{"formula": "La2Te", "sg": "I4/mmm", "xc": "GGA-PBEsol", "electron-phonon-coupling-weighted log-average phonon energy [meV]": 9.7, "London magnetic penetration depth of the defect-free crystal [nm]": 72, "intrinsic coherence length ξ0 [nm]": 160, "superconducting gap variation over the Fermi surface [%]": 125, "electron–phonon coupling constant times mean square phonon energy [meV²]": 73}